Simulation summary

vapor-phase conversion of Ru(CO)₄ into RuHF(CO)₄ via HF oxidative addition
functional: PBE0-D3(BJ)//ωB97X-D3(BJ)
remark: the same calculation in ωB97M-V missed its lab check on transition metals' reaction enthalpies
Δ_rH(298 K): -48.4 kJ mol⁻¹